Simulation summary

cubic MgO (space group Fm-3m), substitutional Hf on the Mg site, charge +1, spin 1/2, about D4h symmetry by PBEsol on HSE06 geometries (remark: not a gapped ground state in this method) → total spin-up minus spin-down population of the Hf atoms 0.45 electrons, total spin-up minus spin-down population of the Mg atoms 0.21 electrons, total spin-up minus spin-down population of the O atoms 0.34 electrons
threefold-coordinated Ga atom with one dangling bond and three N neighbours, near the interface between SiO<sub>2</sub> and the polar faces of Al<sub>0.25</sub>Ga<sub>0.75</sub>N, 0.6 Å into the Al0.25Ga0.75N from interface 1, the metal face, (0001), of Al0.25Ga0.75N against SiO2, total charge 0, reaction: among the atoms of Ga-H + HCl, a step that breaks Ga-O, Ga-H and Cl-H and forms Al-Cl and H-H by DFT-r2SCAN (remark: one path at one site in one model; a more direct path may be much lower; an end point may not be fully relaxed; may include a change elsewhere in the stack; more than one step, with one saddle converged; not checked against measurements) → energy of the transition state with respect to a lone neutral passivated site and a free HCl molecule 0.81 eV
Hf (space group P63/mmc), C trapped at a vacancy, vacancies in equilibrium, under 1 bar each of CH4 and H2, if no compound forms by RPBE on rescaled r2SCAN geometries (remark: not checked against measurements; a site further from the vacancy may bind it more; beyond the dilute limit, so only a formal value) → log10 of the carbon solubility (atoms per host atom) at 800 °C -0.8
nitrogen vacancy near the a-Al<sub>2</sub>O<sub>3</sub>/a-Si<sub>3</sub>N<sub>4</sub> interface, 5.2 Å from interface 2 in a-Si<sub>3</sub>N<sub>4</sub>, coordinated by 3 Si by TASK (remark: one site in one model; the same calculation in HSE06 missed its lab check) → U_eff (q = +1) 2.46 eV, U_eff (q = 0) -0.70 eV, U_eff (q = -1) 1.28 eV
IrSi (space group Pnma), Mn migration by the vacancy mechanism, on Ir's site, paired with a vacancy of Ir, axes b < a < c by DFT-r2SCAN → Bader atomic charge of manganese in the transition-state configuration 0.84 e, magnetic moment of Mn at the transition state 3.50 μB, V<sub>rel</sub> (saddle point) 3.7 Å3, d<sub>min</sub>(Mn-Si) at the TS 2.44 Å, d<sub>min</sub>(Mn-Ir) at the TS 2.73 Å
InAlP2 (space group P-4m2), B on P's site, with the pure elements as reservoirs by rev-vdW-DF2 with HSE06 band edges (remark: not checked against measurements) → formation energy ΔE<sub>f</sub> with the Fermi level at the center of the bandgap 2.78 eV, stable charge state q at midgap E<sub>F</sub> -2 e
Ir interstitial in a-GeS<sub>2</sub>, charge +3 e, most stable site in each amorphous cell, cell-averaged by DFT-r2SCAN (remark: this method missed its lab check; a learned potential made the glass; charge or spin leaves the guest in some cells; the guest binds to a flaw of the glass in some cells) → nearest-neighbour distance from Ir 2.38 Å
a-InGaZnO (In:Ga:Zn = 3:2:1), In atom (bonded to 6 O; 3.95 Å from the defect) at an O vacancy holding one H (charge -1; as H on metal; the missing O was bonded to 2 In, 1 Ga and 1 Zn; nearest metals Zn at 1.8 Å, Ga at 2.0 Å, In at 2.2 Å, In at 2.6 Å and In at 3.3 Å) by HSE06 on r2SCAN geometries (remark: such values missed their lab check, which had only other elements; a learned potential made the glass; it may ionize in a larger cell; metals trap two of the electrons, and in HSE06 such forms are almost never as stable as charge +1; includes a lasting rearrangement of the glass) → ¹¹⁵In quadrupolar coupling constant C_Q 152 MHz
clean In<sub>2</sub>O<sub>3</sub>(111) (bixbyite, space group Ia-3), C atom (bonded to 3 H and N; one of 2 alike) of intact adsorbed SiMe3(NMe2), at a coverage of 0.56/nm² by r2SCAN on r2SCAN+rVV10 geometries → initial-state Bader charge of C (no core hole) 0.25 e, QTAIM charge of C in the presence of the core hole, including the hole's charge -0.79 e, extra electrons in the adsorbate's Bader volumes with the core hole relative to the ground state (overestimate of charge transfer) 0.14, range (max − min) of C 1s shifts over like atoms in the initial-state approximation 0.06 eV
monoclinic ZrO2 (space group P21/c), Pb on Zr's site, net spin 0 μB at charge 0 and 1 μB at charge -1 by DD-r2SCAN (remark: one charge is never the lowest (negative U); such values missed their lab check) → emission FWHM at 0 K for electron capture in charge state 0 0.62 eV
α-cristobalite SiO<sub>2</sub>(101) at a single-silanol coverage of 4.9 groups/nm², etch step (*O)3SiF + HF(g) → (*O)2SiF2 + *OH (HF breaking the Si-O back bond; biaxially strained by +2%), simulation cell of 1.70 nm² by transition-state theory on r2SCAN+rVV10 (remark: this method missed its lab check on barriers; a higher saddle may lie on the way) → common logarithm of the rate in s⁻¹ per empty site for crossing the barrier from the gas at 1 Torr and 250 °C -4.9, common logarithm of the rate in s⁻¹ per empty site for crossing the barrier from the gas at 1 Torr and 600 °C -1.9, common logarithm of the rate coefficient in s⁻¹ for crossing the barrier from the adsorbed state at 25 °C -12.1, common logarithm of the rate coefficient in s⁻¹ for crossing the barrier from the adsorbed state at 250 °C -1.5, common logarithm of the rate coefficient in s⁻¹ for crossing the barrier from the adsorbed state at 600 °C 4.1
alpha-GaN, substitutional Na on the Ga site, charge -2, C3v symmetry, local vibrational mode: the 4th highest of 7, mostly of atoms other than the defect's Na, 2-fold degenerate by DFT-r2SCAN (remark: may lie within the host's longitudinal optical band) → harmonic wavenumber 750 1/cm
cleavage of the Si-N bond of SiF<sub>3</sub>-N(SiH<sub>3</sub>)<sub>2</sub>, a cluster model of Si3N4, by ethanoic acid in aqueous solution, 3 extra explicit H2O, [etchant] = 1 M, associative pathway by PBE0-D3(BJ)/SMD//B3LYP-D4 (remark: this method missed its lab check; no saddle was found, so a constrained structure stands in for it) → first transition-state free energy referenced to the reactants at infinite separation (silicon–oxygen bond formation, 25 °C) 35.3 kJ/mol
Br-passivated 2×1 Si(100) surface with each dimer atom capped by a single Br, one impact of a neutral 25 eV Kr atom, normal incidence at 0 K, aimed 0.1 Å off the highest Si, the path missing an Br 2.1 Å above the top by 0.77 Å and a top-level Si by 0.10 Å, when the force on the projectile is largest by r2SCAN molecular dynamics (remark: one trajectory, not a mean) → net force on the projectile 30.5 eV/Å, distance between the projectile and the nearest Br atom 1.85 Å, vertical distance of the projectile below the host's top atom (negative above it) -3.45 Å, projectile kinetic energy E<sub>k</sub> 7.88 eV
clean Ag(111) surface after uptake of 4.6 N atoms/nm², reaction NH3(g) → N(surface) + 3/2 H2(g), surface area of 0.86 nm² per cell by rev-vdW-DF2//r2SCAN+rVV10 (remark: r2SCAN+rVV10 missed its lab check; a rebuilt layer, which a real surface needn't reach) → mean reaction energy between zero coverage and this coverage 3.50 eV
gaseous GeF4(NCMe), name: (acetonitrile)tetrafluorogermanium by binary-encounter-Bethe (BEB) theory on G0W0 levels//ωB97X-D3(BJ) (remark: not checked against measurements) → electron energy E<sub>max</sub> at peak ionization cross section 100 eV
Ta(110) whose terrace holds 3.3 F atoms per nm², etch step *TaF2 + *F → TaF3(g) (the Ta is an adatom, and takes F from the terrace), surface area of 1.23 nm² per cell by rev-vdW-DF2//r2SCAN+rVV10 (remark: not checked against measurements) → activation energy barrier 0.99 eV, reverse barrier height referenced to an intermediate 0.21 eV
Co adatom on Ir(110) by r2SCAN+rVV10 (remark: this method missed its lab check on barriers; the program warned about an electronic state; the slab's magnetism may be an artefact) → hopping diffusion barrier E<sub>hop</sub> along the next-easiest direction after the easiest 1.392 eV
CuAu-type In<sub>0.5</sub>Ga<sub>0.5</sub>As, substitutional Te on the As site adjacent to substitutional Be on the Ga site, alloy with ordered site occupancies, energetically preferred defect structure taken separately for each charge by DD-r2SCAN (remark: not checked against measurements) → Ω<sub>rel</sub> at q = 0 0.0 Å3, slope of the defect formation energy versus biaxial strain in the (001) plane (tensile positive) for charge state 0 0 meV/%, min ∂E<sub>form</sub>/∂ε for uniaxial stress along tetragonal [100], tension positive, minimum taken over orientations, charge state q = 0 -9 meV/%, maximum strain derivative of the defect formation energy over orientations, uniaxial tension along [100] of the tetragonal cell, charge state 0 9 meV/%
a-InGaZnO (In:Ga:Zn = 1:1:2), O atom (neighbours Zn at 1.89 Å (which has 4 O), In at 2.12 Å (6 O), In at 2.13 Å (6 O)), defect-free quenched configuration #8 by LAK ΔSCF on r2SCAN geometries (remark: not checked against measurements; a learned potential made the glass) → O 1s core-level binding energy shift relative to the O average in the defect-free film -1.01 eV
otherwise uncovered GaP(110), reaction CH3* → CH2* + H* (decomposition of an adsorbed fragment; the group's H moves to a surface P atom that is three or more bonds from its site, and its C atom bonds to a surface Ga atom that is two bonds from its site) at two bonded surface atoms (Ga-CH3 and P-H), in-plane supercell area of 1.25 nm² by r2SCAN+rVV10 → Δμ<sub>z</sub> per cell at the TS relative to the surface before reaction (z along the outward normal) 0.01 e Å, change in the cell's outward dipole with the products adsorbed, from the surface before the step 0.08 e Å
Ge-Si bond breaking by HF(aq) in SiGe modeled as a Ge(OH)F<sub>2</sub>-SiH<sub>3</sub> cluster, 3 extra explicit H2O, [etchant] = 1 M, associative pathway by PBE0-D3(BJ)/SMD//B3LYP-D4 (remark: this method missed its lab check) → G<sub>rel</sub> of the reactant complex (RC) at 25 °C, with the infinitely separated reactants set to zero 21.4 kJ/mol, G<sub>rel</sub> of the intermediate (adduct, 25 °C, separated reactants as reference) 19.8 kJ/mol, Gibbs energy of the Ge–Si cleavage/H-transfer transition state TS2 at 25 °C relative to the reactants at infinite separation 188.4 kJ/mol, ΔG(separated reactants → product complex) at 25 °C 16.9 kJ/mol
a-InGaO (In:Ga = 1:1), Ga atom (neighbours O at 1.81, 1.84, 1.88 and 1.89 Å; nearest metal Ga at 3.18 Å; 2.4 Å from the defect) at interstitial H (charge +1; as a hydroxyl; nearest metals Ga at 2.4 Å, Ga at 2.7 Å, In at 2.8 Å, In at 2.8 Å and In at 2.8 Å) by r2SCAN ΔSCF (remark: not checked against measurements; a learned potential made the glass; without the cell's charged background, about 0.2 eV higher per unit of positive charge) → Ga 2p core-level binding energy shift relative to the Ga average in the defect-free film 0.45 eV
C on N's site with added H near the interface of pseudomorphic Al0.25Ga0.75N on GaN(0001), 3.6 Å into the Al0.25Ga0.75N from interface 1, the Ga face, (0001), of GaN against Al0.25Ga0.75N by DFT-HSE06 (remark: one site in one model; not checked against measurements) → binding energy (positive if bound) relative to interstitial H 5.0 Å into the Al0.25Ga0.75N (Fermi level at the VBM of GaN) 0.32 eV, binding energy (positive if bound) relative to interstitial H 5.0 Å into the Al0.25Ga0.75N (Fermi level at mid-gap of GaN) 1.38 eV, binding energy (positive if bound) relative to interstitial H 5.0 Å into the Al0.25Ga0.75N (Fermi level at the CBM of GaN) 0.61 eV